* LiIBr2 [P63/mmc]: DFT-r2SCAN (remark: doubtful) static dielectric constant ε0 14.4
* Fe₂W [Fd-3m]: DFT-HSE06 net spin moment 2.02 μ_B/atom
* AgLaOSe [P4/nmm]: DFT-PBEsol electron band mass 0.24 m_e
* BiSbGeO₅ [Cm], +1.6% uniaxial deformation along [001]: DFT-r2SCAN lattice parameter a 5.397 angstrom, lattice parameter b 15.83 angstrom, c-axis length 5.516 angstrom, calculated density 6.816 g/cm³, mean nearest-neighbour (NN) spacing 1.903 angstrom, shortest Ge–X distance (X in the first shell) 1.731 angstrom
* TiTa2Ru [Immm]: DFT-r2SCAN calculated density 12.98 g/cm³, mean nearest-neighbour (NN) spacing 2.733 angstrom, lattice parameter a 3.174 angstrom, lattice parameter b 4.444 angstrom, c-axis length 9.266 angstrom, average distance from the Ta site to its 14 nearest neighbors 2.955 angstrom
* ZnHgBeSe₃ [Imm2], using the BeHgZnS₃ cell parameters: DSH calculated electronic band gap 2.54 eV
* Ga₂CuAsS₂ [I-4m2]: SCAN+rVV10 (remark: doubtful: it includes the strain energy of another functional's geometry) formation energy -0.56 eV per atom
* ScAsO3 [R3m]: DFT-r2SCAN calculated electronic band gap 4.64 eV
* Sr₂OI₂ [Ibam], +2% biaxial strain parallel to (100), zero out-of-plane strain: SCAN+rVV10 strain energy per atom 5.692 meV/atom, avg. in-plane stress (+ = tension) 1.434 GPa
* MgLaZn2Cd [I-4m2]: PET-OMat-S (machine-learned potential) c11 53.52 GPa, c12 61.60 GPa, c13 37.60 GPa, c33 92.80 GPa, c44 33.11 GPa
* Sn₂Pt₃Sr [P6/mmm]: DFT-HSE06 (remark: without LO-TO splitting) highest-frequency Γ mode without LO–TO splitting 197 1/cm
* Ga₃Ir₃Ti₂HfMg₃ [Imm2]: MACE-MPA-0+D3(BJ) (machine-learned potential) volume 15.1 Å3/atom
* Sc3CoIn2 [P4/mmm], -1.2% biaxial strain in the (110) plane: DFT (LDA) (remark: doubtful) electronic DOS in a window of about ±0.2 eV centered on the Fermi energy 0.717 states/eV per atom
* HP3-silicon(IV) sulfide: DFT-HSE06 calculated electronic band gap 4.20 eV
* GaCoLaCa [F-43m]: HSEsol (remark: not the ground state) volume 24.3 Å3/atom
* Ga₃AlP₃Sb [P3m1]: DFT-PBEsol calculated electronic band gap 0.00 eV